C4Ti2VW(010) in C2/m, t_film = 4.5 Å by HSE (remark: doubtful: it includes the strain energy of another functional's geometry) -> E_surf 3.61 J/m^2
HLaO(110) in F-43m, t_film = 11.9 Å by HSE12s (remark: doubtful: it includes the strain energy of another functional's geometry) -> E_surf 0.77 J/m^2
AsCrSe(001) in P213, t_film = 9.0 Å by MACE-MPA-0 (machine-learned potential) -> E_surf 0.60 J/m^2
BC2LaY(100) in I4mm, t_film = 7.5 Å by HSE12 (remark: doubtful: it includes the strain energy of another functional's geometry) -> E_surf 1.37 J/m^2
CsLiPbSe2(001) in C2/m, t_film = 9.8 Å by PET-OMAD-S+D3(BJ) (machine-learned potential) -> E_surf 0.25 J/m^2
CoCu4Ni3(11-20) in R3m, t_film = 6.2 Å by r²SCAN -> E_surf 2.17 J/m^2
NbW2 in Cmmm, (100) surface, 9.5 Å film by r2SCAN+SOC (remark: doubtful: it includes the strain energy of another functional's geometry) -> E_surf 3.80 J/m^2
Cu2NiPd(10-10) in R-3m, t_film = 5.2 Å by SevenNet-l3i5 (machine-learned potential) -> E_surf 1.58 J/m^2
arsenopyrite-type AsFeTe(010), t_film = 12.1 Å by GGA-PBEsol -> E_surf 1.24 J/m^2
CuNi(10-10) in P63/mmc, t_film = 4.3 Å by PET-OMat-S (machine-learned potential) -> E_surf 1.84 J/m^2
GeIr6Zn5(010) in Cmmm, t_film = 19.1 Å by GGA-PBEsol -> E_surf 2.06 J/m^2
MgRh5Zr4(101) in P4/mmm, t_film = 12.7 Å by r2SCAN+rVV10 -> E_surf 2.41 J/m^2
Ga4Mn3(0001) in R-3m, t_film = 13.0 Å by PET-OMat-S (machine-learned potential) -> E_surf 1.14 J/m^2
AuLa(001) in Pnma, t_film = 11.8 Å by r²SCAN -> E_surf 1.05 J/m^2
CrB-type BNb(100), t_film = 9.8 Å by SCAN+rVV10 (remark: doubtful: it includes the strain energy of another functional's geometry) -> E_surf 4.23 J/m^2
F6Mn2Sr(010) in C2/m, t_film = 4.1 Å by HSE (remark: not the ground state) -> E_surf 0.38 J/m^2
rhombohedral BaBiO3(11-20), t_film = 6.2 Å by MACE-MPA-0 (machine-learned potential) -> E_surf 0.54 J/m^2
AlPt2SiZn4(11-20) in P-6m2, t_film = 10.4 Å by PET-OMAD-S (machine-learned potential) -> E_surf 1.32 J/m^2
AgGa2PtSr(100) in P4/nmm, t_film = 6.6 Å by r2SCAN+SOC (remark: doubtful: it includes the strain energy of another functional's geometry) -> E_surf 0.95 J/m^2
SSc5Se4(010) in Immm, t_film = 5.3 Å by HSE (remark: doubtful: it includes the strain energy of another functional's geometry) -> E_surf 0.30 J/m^2
AuPd2Y2(100) in P4/mbm, t_film = 14.8 Å by DFT-LDA (remark: doubtful: it includes the strain energy of another functional's geometry) -> E_surf 1.48 J/m^2
Mn2O6Ti(10-10) in P-31m, t_film = 8.3 Å by r²SCAN (remark: not the ground state) -> E_surf 1.99 J/m^2
AlMg2Zn2(100) in P4/mbm, t_film = 6.6 Å by HSEsol (remark: doubtful: it includes the strain energy of another functional's geometry) -> E_surf 1.06 J/m^2
ScZrP2 in R-3m, (11-20) surface, 7.4 Å film by GGA-PBEsol -> E_surf 1.74 J/m^2